* alpha-quartz SiO₂ [No. 154], O–Zr defect pair (Oᵢ–Zr_Si), charge +1, spin 1/2, about C1 symmetry, nucleus: Si with 4 O at 1.60 to 1.63 Å, 4.16 Å from the atom with the most spin: PBEsol on HSE06 geometries (remark: the isotropic part lacks core polarization) isotropic ²⁹Si hyperfine coupling a -0.40 MHz, axial ²⁹Si hyperfine coupling b (A∥ = a + 2b) -0.24 MHz
* 4H-SiC, Sc–Mg defect pair (Sc_Si–Mg_Si), 4H polytype, charge 0, spin 3/2, on the hexagonal site of Si and the quasi-cubic site of Si, about Cs symmetry, nucleus: Si with 4 C at 1.82 to 1.88 Å, 3.95 Å from the atom with the most spin, mean of 2 alike: DD-PBE0 on HSE06 geometries (remark: the ground state is unsure; the isotropic part lacks core polarization) isotropic ²⁹Si hyperfine coupling a 8.03 MHz, axial ²⁹Si hyperfine coupling b (A∥ = a + 2b) -0.57 MHz
* diamond cubic Si [Fd-3m], Bi on Si's site next to a vacancy of Si, charge 0, spin 1/2, about Cs symmetry, nucleus: Si with 3 Si at 2.34 to 2.35 Å and 1 Bi at 2.71 Å, 4.52 Å from the atom with the most spin, mean of 2 alike: DD-PBE0 on HSE06 geometries (remark: the ground state is unsure; may be spin-contaminated; the isotropic part lacks core polarization) isotropic ²⁹Si hyperfine coupling a -34.6 MHz, axial ²⁹Si hyperfine coupling b (A∥ = a + 2b) -9.52 MHz
* bixbyite In₂O₃ [No. 206], Si–Mo defect pair (Si_In–Mo_In), charge +2, spin 1, on the In site with 6 O at a mean 2.19 Å and the In site with 6 O at a mean 2.19 Å, about C1 symmetry, nucleus: Si with 4 O at 1.68 to 1.70 Å, part of the defect, 3.38 Å from the atom with the most spin: PBEsol on HSE06 geometries (remark: the isotropic part lacks core polarization) isotropic ²⁹Si hyperfine coupling a -4.15 MHz, axial ²⁹Si hyperfine coupling b (A∥ = a + 2b) -0.27 MHz
* Si₂N₂O [No. 36], P–Al defect pair (P_Si–Al_Si), charge +1, spin 1/2, about C1 symmetry, nucleus: Si with 1 O at 1.62 Å and 3 N at 1.70 to 1.76 Å, 1.76 Å from the atom with the most spin: PBEsol on HSE06 geometries (remark: the isotropic part lacks core polarization) isotropic ²⁹Si hyperfine coupling a 16.0 MHz, axial ²⁹Si hyperfine coupling b (A∥ = a + 2b) 0.13 MHz
* beta-Si₃N₄, substitutional Pd on the Si site, charge -2, spin 1, about Cs symmetry, nucleus: Si with 4 N at 1.64 to 1.77 Å, 2.95 Å from the atom with the most spin, mean of 2 alike: DD-PBE0 on HSE06 geometries (remark: the isotropic part lacks core polarization) isotropic ²⁹Si hyperfine coupling a -2.61 MHz, axial ²⁹Si hyperfine coupling b (A∥ = a + 2b) -0.54 MHz
* HfSiO₄ [No. 141], vacancy–Si defect pair (Va_Hf–Si_Hf), charge 0, spin 1, about C1 symmetry, nucleus: Si with 4 O at 1.60 to 1.70 Å, 4.42 Å from the atom with the most spin: HSE06 (remark: the isotropic part lacks core polarization) isotropic ²⁹Si hyperfine coupling a 16.2 MHz, axial ²⁹Si hyperfine coupling b (A∥ = a + 2b) -0.55 MHz
* zincblende SiGe, Cr interstitial, an ordered alloy, charge +1, spin 5/2, about Td symmetry, nucleus: Si with 4 Ge at 2.40 Å, 6.07 Å from the atom with the most spin, mean of 12 alike: DD-PBE0 on HSE06 geometries (remark: the isotropic part lacks core polarization) isotropic ²⁹Si hyperfine coupling a -1.25 MHz, axial ²⁹Si hyperfine coupling b (A∥ = a + 2b) -0.16 MHz
* α-Al₂O₃, Si–C defect pair (Si_Al–C_O), charge 0, spin 1/2, about C1 symmetry, nucleus: Si with 5 O at 1.79 to 1.99 Å and 1 C at 1.80 Å, part of the defect, 1.8 Å from the atom with the most spin: HSE06 (remark: the isotropic part lacks core polarization) isotropic ²⁹Si hyperfine coupling a 44.4 MHz, axial ²⁹Si hyperfine coupling b (A∥ = a + 2b) -1.90 MHz
* monoclinic HfO2 [P21/c], Si on Hf's site next to interstitial Cu, charge 0, spin 1/2, about C1 symmetry, nucleus: Si with 3 O at 1.64 to 1.67 Å, 1 Cu at 2.16 Å and 1 Hf at 2.85 Å, part of the defect, 2.16 Å from the atom with the most spin: PBEsol on HSE06 geometries (remark: the isotropic part lacks core polarization) isotropic ²⁹Si hyperfine coupling a -725 MHz, axial ²⁹Si hyperfine coupling b (A∥ = a + 2b) -30.6 MHz
* hexagonal La₂O₃ [No. 164], vacancy–Si defect pair (Va_O–Si_La), charge +2, spin 1/2, on the O site with 6 La at a mean 2.73 Å, about Cs symmetry, nucleus: Si with 4 O at 1.65 to 1.68 Å, part of the defect, 6.0 Å from the atom with the most spin: HSE06 (remark: the isotropic part lacks core polarization) isotropic ²⁹Si hyperfine coupling a 1.06 MHz, axial ²⁹Si hyperfine coupling b (A∥ = a + 2b) -0.21 MHz